Computed values

- MoSTe, sheet, two layers, parallel, S over a hollow: optB88-vdW interlayer binding energy of the bilayer 0.403 J/m^2